LAK on r2SCAN geometries gives an H atom (of a hydroxyl; nearest O at 0.988 and 1.87 Å; its O has Zn at 1.99 Å (which has 4 O), Zn at 2.07 Å (4 O), Zn at 2.08 Å (5 O)) at interstitial H (charge -1; as a hydroxyl; nearest metals Zn at 2.3 Å, Zn at 2.6 Å, Zn at 2.6 Å, In at 2.7 Å and Zn at 2.9 Å) in InGaZnO<sub>4</sub> (amorphous, quench rate = 3 K/ps) (remark: such values missed their lab check, which had only other elements; a learned potential made the glass; metals trap two of the electrons, and in HSE06 such forms are almost never as stable as charge +1; includes a lasting rearrangement of the glass) a ²H NMR quadrupolar coupling parameter C_Q of 0.226 MHz and a quadrupolar asymmetry of 0.07.